DFT results

formula & symmetry & case & functional & remark & reorganization energy in charge state +4, from the optimized geometry of charge state +3 [eV] & HR factor, q = +4, starting at the q = +3 geometry & ħω_eff, charge state q = +4, along the +4/+3 configuration coordinate [meV] & reorganization energy in charge state +3, from the optimized geometry of charge state +4 [eV] & HR factor, q = +3, starting at the q = +4 geometry & ħω_eff, charge state q = +3, along the +4/+3 configuration coordinate [meV] \\
\hline
monoclinic HfO2 & P21/c & interstitial Ir, net spin 1 μB at charge +4 and 0 μB at charge +3 & HSE06 & an unsure charge correction; such values missed their lab check & 0.84 & 18 & 38 & 0.87 & 19 & 37 \\